Within LAK on r²SCAN geometries, a Ga atom (bonded to 4 O; 2.93 Å from the defect) at an O vacancy (charge 0; the missing O was bonded to 1 In, 1 Ga and 2 Zn; nearest metals Zn at 1.6 Å, Zn at 1.7 Å, In at 2.1 Å, Ga at 2.9 Å and Ga at 3.7 Å) in a-InGaZnO (In:Ga:Zn = 1:1:2) (remark: such values missed their lab check; a learned potential made the glass; includes a lasting rearrangement of the glass) is found to have a quadrupole coupling C_Q of ⁷¹Ga of 32.0 MHz. A Ga atom (bonded to 4 O; 2.80 Å from the defect) at interstitial H (charge -1; as a hydroxyl; nearest metals Ga at 2.3 Å, Zn at 2.5 Å, Ga at 2.8 Å, Zn at 2.8 Å and Ga at 2.9 Å) in a-InGaZnO (In:Ga:Zn = 1:3:2) was studied in LAK on r²SCAN geometries (remark: such values missed their lab check; a learned potential made the glass; metals trap two of the electrons, and in HSE06 such forms are almost never as stable as charge +1; the sign means little, as η is near 1), where its quadrupole coupling C_Q of ⁷¹Ga equals 22.4 MHz. A Ga atom (bonded to 5 O; 3.80 Å from the defect) at interstitial H (charge +1; as a hydroxyl; nearest metals Ga at 2.4 Å, Ga at 2.5 Å, Ga at 3.0 Å, Ga at 3.3 Å and Ga at 3.4 Å) in am-Ga2O3 was studied in HSE06 on r²SCAN geometries (remark: such values missed their lab check; a learned potential made the glass), where its quadrupole coupling C_Q of ⁷¹Ga equals -7.8 MHz. A Ga atom (bonded to 5 O at 1.86 to 2.06 Å) in amorphous In-Ga-Zn oxide (In:Ga:Zn = 2:1:2) (defect-free, quenched sample 3) was studied in r²SCAN with semicore states (remark: such values missed their lab check; a learned potential made the glass), where its quadrupole coupling C_Q of ⁷¹Ga equals -14.0 MHz.